Calculated properties

## TlIn(BO3)2 (#148), (10-14) face
band alignment in G0W0 (on r2SCAN's bands) results
G₀W₀ ionisation potential (IP): 8.71 eV
one-shot GW electron affinity at the most stable facet: 4.84 eV

## orthorhombic Cr2Mo3O12 (Pbcn), (100) surface, slab: large
the study of adsorption in HSE06 (starting from r2SCAN's structures) results
oxygen adsorption energy calculated with the HSE06 hybrid functional: 2.89 eV